DFT results

HSE06 ΔSCF predicts that a Si atom (bonded to 4 Si at 2.34 to 2.37 Å; 3.9 Å from the defect's centre; 8.8 Å into the Si from the interface) at a Si vacancy (charge 0; 8.8 Å into the Si from the interface) in a stack of (001)Si/SiO2 structure (model no. 3) (remark: atoms' shifts narrowly missed their lab check; one small model of the interface; the frozen core made Si's shifts 12% too large in test molecules) has a silicon 2p core-electron binding energy relative to its average inside the Si with the defect absent of -0.09 eV.